Within DFT (r2SCAN), Hg3ZnSe2Te2 [Pm, #6] (remark: doubtful: it includes the strain energy of another functional's geometry) is found to have an energy of formation of -0.29 eV/atom.
Within DFT (PBEsol), carbon substituting for nitrogen (site 1 of 2) in β-Si3N4 [P63/m, #176] (substituted fraction x = 1/16) is found to have a theoretical widest gap near the Fermi level of 2.530 eV and a theoretical gap between filled and empty levels of 0.253 eV. In experiments on undoped Si3N4 (amorphous), the band gap is 5.0 eV (approximate value).
The (1 1 0) facet of CsKS [F-43m, #216] (8.2 Å slab) was studied in DFT (PBEsol), where its electron affinity equals 1.61 eV.
Within DFT (PBE), a neutral Se vacancy (site 2 of 3) in a sheet of Al5Ga3Te4Se4 (32-atom cell) (remark: doubtful) is found to have an ionization energy of 5.07 eV.
Magnesium substituting for sodium (site 3 of 4) in Na4FeO4 [P-1, #2] (doped with 12.5% magnesium) was studied in PBE0 (remark: doubtful), where its theoretical widest gap near the Fermi level equals 2.364 eV.
Within DFT (PBEsol), Hf substituting for W in hexagonal WC [P-6m2] (1 in 18) is found to have a lattice constant a of 2.912 Å, a lattice constant c of 2.834 Å, a mean distance from the doped site to its 6 nearest neighbours of 2.265 Å and a change in volume per atom of 1.127 %.
Al2BN3 [Cmc21] was studied in MACE-MPA-0+D3(BJ) (machine-learned potential), where its volume equals 8.6 Å³/atom.
Within DFT (PBEsol), a neutral vacant nitrogen site in rock-salt TiN [Fm-3m, #225] (32-atom host supercell, Ti-rich regime) is found to have a defect formation energy of -0.98 eV.
Within LAK, the (1 0 0) facet of LaCuOSe [P4/nmm, #129] (8.0 Å slab) (remark: doubtful: it includes the strain energy of another functional's geometry) is found to have a surface energy of 0.78 J/m2.
Within DFT (LDA), the (110) surface of TiRuNiAl [P4mm] (4.3 Å film) (remark: doubtful: it includes the strain energy of another functional's geometry) is found to have a surface energy of 2.38 J/m2.
Within PBE+D3(BJ), a neutral vacant tungsten site in WSe2 [P63/mmc, #194] ((0001) biaxial strain ε = -1.2%, 24-atom cell, W-rich limit) is found to have a defect formation energy of 4.82 eV.
Within PET-OMat-S (machine-learned potential), ScCu2PS2 [I4/mmm] is found to have an energy of formation of -0.50 eV/atom.
Within DFT (r2SCAN), the (1 0 0) facet of Li7Sn2 [Cmmm, #65] (9.7 Å slab) is found to have a surface energy of 0.55 J/m2.
The (0001) surface of corundum-type In2O3 [R-3c] (9.8 Å film) was studied in DFT (LDA), where its electron affinity equals 5.57 eV. In experiments on In2O3 (Ia-3), the electron affinity is 4.5 eV.
The (11-20) facet of MoIr [P-6m2, #187] (8.3 Å slab) was studied in PW91, where its density of states within about 0.2 eV of the Fermi level equals 1.089 states/eV per atom.
Hf2Ti6C5 [R-3m, #166] was studied in revTPSS (remark: doubtful: it includes the strain energy of another functional's geometry), where its energy of mixing from Hf8C5 and Ti8C5 in the R-3m structure equals 13.74 meV/atom.
SrCa2F6 [P-3m1] was studied in HSE06@PBE, where its theoretical smallest direct gap equals 9.473 eV.
Sc4InN5 [Immm, #71] was studied in DFT (PBEsol) (remark: doubtful), where its mean electronic relative permittivity equals 10.45 and its long-wavelength refractive index (mean over directions) equals 3.233.
Within DFT (PBEsol), InAlS3 [R3c] is found to have a mean electronic relative permittivity of 8.353 and a long-wavelength refractive index (mean over directions) of 2.890.
The (10-10) facet of AlCu [R-3m, #166] (6.4 Å slab) was studied in DFT (PBE), where its work function equals 4.29 eV.
Within rSCAN, a neutral vacant hydrogen site in H2MnO2 [C2/m, #12] (30-site supercell) is found to have a net spin moment of the cell of 1 μB and a largest spin moment on one atom of 4.559 μB.
NiCu6 [C2/m, #12] was studied in WC (remark: doubtful: it includes the strain energy of another functional's geometry), where its energy of formation equals 0.01 eV/atom.
Within vdW-DF-C09, a neutral vacant nitrogen site (site 1 of 4) in AlB3N4 [Pm, #6] (32-site supercell) is found to have a net spin moment of the cell of 1 μB and a largest spin moment on one atom of 0.217 μB.
Within RPBE, yttrium substituting for zirconium (site 2 of 2) in HfZr3O8 [Pmm2, #25] (substituted fraction x = 1/6) (remark: doubtful: it includes the strain energy of another functional's geometry) is found to have a substitution energy of 1.95 eV.
Within optB86b-vdW, Ge substituting for Si in NaAlSi [P4/nmm] (1 in 8) is found to have a density of states within about 0.4 eV of the Fermi level of 0.141 states/eV per atom.
A neutral Ti vacancy (site 1 of 3) in Ti3CN2 [P-3m1] (48-atom cell) was studied in r²SCAN+rVV10, where its density of states within about 0.4 eV of the Fermi level equals 0.283 states/eV per atom.
Within DFT (LDA), the (0 1 0) facet of Ni2AuAg [C2/m, #12] (4.2 Å slab) is found to have a theoretical band gap of 0.00 eV.
The (110) surface of rock-salt SrTe [Fm-3m] (11.7 Å film) was studied in DFT (PBEsol), where its ionization energy equals 4.05 eV.
Within DFT (PBEsol), a neutral vacant lithium site (next to 4 Li, 3 Mg and 3 Si) in Li4CaMgSi2 [R3m, #160] (32-site supercell) is found to have a mean outward shift of the defect site's first shell of neighbours of -0.276 Å and a largest shift of a host atom of 0.977 Å.
AlGa3PAs2Sb [P1, #1] was studied in DFT (PBEsol), where its lattice constant a equals 4.050 Å, its lattice constant b equals 7.004 Å and its lattice constant c equals 7.005 Å.
A neutral Si vacancy in MgSiO3 [R3c] (40-atom cell, from the pure elements) was studied in PBE+D3(BJ), where its defect formation energy equals 13.30 eV.
Within rVV10, a two-dimensional crystal of HfZrSe2Te2 [P2/m, #10] (1L) is found to have an energy of formation of -0.93 eV/atom.